At the DFT-PBEsol level, Cs2TeI6 in Fm-3m (+2.4% shear strain between [110] and [001]) shows a theoretical Eg^dir of 1.477 eV.

At the LAK level, orthorhombic La2Sc2InGa2N7 in Imm2 shows a theoretical Eg^dir of 1.044 eV.